Task: estimate the GGA-PBEsol result for Ru2La2GeSi in P4mm.
Answer: ρλ perpendicular to the c-axis 17.10 10⁻¹⁶ Ω m², (ρλ)_c 12.41 10⁻¹⁶ Ω m², polycrystalline Poisson's ratio ν (Hill average) 0.284, polycrystalline longitudinal sound velocity 4.176 km s⁻¹, polycrystalline transverse sound velocity 2.291 km s⁻¹ and θD from the mean sound velocity 275.3 K

Q: What does r²SCAN give for AuRu in P-3m1?
A: The ρλ perpendicular to the c-axis is 5.942 10⁻¹⁶ Ω m² and the (ρλ)_c is 22.64 10⁻¹⁶ Ω m².

Task: estimate the r²SCAN result for Ag2AuSc in P4mm.
Answer: ρλ perpendicular to the c-axis 16.19 10⁻¹⁶ Ω m² and (ρλ)_c 9.369 10⁻¹⁶ Ω m²

Task: estimate the GGA-PBEsol result for Ru2LaGeP in I4mm.
Answer: ρλ perpendicular to the c-axis 23.81 10⁻¹⁶ Ω m², (ρλ)_c 9.334 10⁻¹⁶ Ω m², polycrystalline Poisson's ratio ν (Hill average) 0.245, polycrystalline longitudinal sound velocity 5.466 km s⁻¹, polycrystalline transverse sound velocity 3.177 km s⁻¹ and θD from the mean sound velocity 405.1 K

Q: What does r²SCAN give for InTaS2 in P-6m2 (uniaxially strained by +2.4% along [0001], zero transverse strain)?
A: The ρλ perpendicular to the c-axis is 17.07 10⁻¹⁶ Ω m², the (ρλ)_c is 34.06 10⁻¹⁶ Ω m² and the σ_uniaxial (tensile > 0) is 2.664 GPa.

Task: estimate the GGA-PBEsol result for NbV3 in P4/mmm.
Answer: ρλ perpendicular to the c-axis 3.967 10⁻¹⁶ Ω m² and (ρλ)_c 3.663 10⁻¹⁶ Ω m²

Q: What does GGA-PBEsol give for HfPdGa in P-6m2?
A: The ρλ perpendicular to the c-axis is 19.37 10⁻¹⁶ Ω m², the (ρλ)_c is 5.000 10⁻¹⁶ Ω m², the polycrystalline Poisson's ratio ν (Hill average) is 0.322, the polycrystalline longitudinal sound velocity is 4.418 km s⁻¹, the polycrystalline transverse sound velocity is 2.263 km s⁻¹ and the θD from the mean sound velocity is 296.4 K.

Task: estimate the GGA-PBEsol result for CuPt2 in I4/mmm.
Answer: ρλ perpendicular to the c-axis 5.027 10⁻¹⁶ Ω m² and (ρλ)_c 7.785 10⁻¹⁶ Ω m²

Q: What does GGA-PBEsol give for ZrSc2CuO in P4/mmm?
A: The ρλ perpendicular to the c-axis is 19.15 10⁻¹⁶ Ω m², the (ρλ)_c is 10.51 10⁻¹⁶ Ω m², the polycrystalline Poisson's ratio ν (Hill average) is 0.249, the polycrystalline longitudinal sound velocity is 6.495 km s⁻¹, the polycrystalline transverse sound velocity is 3.753 km s⁻¹ and the θD from the mean sound velocity is 493.6 K.

Q: What does r²SCAN give for Rh2InSi in P4/mmm?
A: The ρλ perpendicular to the c-axis is 16.89 10⁻¹⁶ Ω m² and the (ρλ)_c is 12.25 10⁻¹⁶ Ω m².

Task: estimate the r²SCAN result for Ag2ScY in P4/mmm (lattice fixed to that of YScCu2).
Answer: ρλ perpendicular to the c-axis 10.24 10⁻¹⁶ Ω m² and (ρλ)_c 12.88 10⁻¹⁶ Ω m²

Task: estimate the r²SCAN result for InNi2Mg in P4/mmm.
Answer: ρλ perpendicular to the c-axis 8.337 10⁻¹⁶ Ω m² and (ρλ)_c 7.851 10⁻¹⁶ Ω m²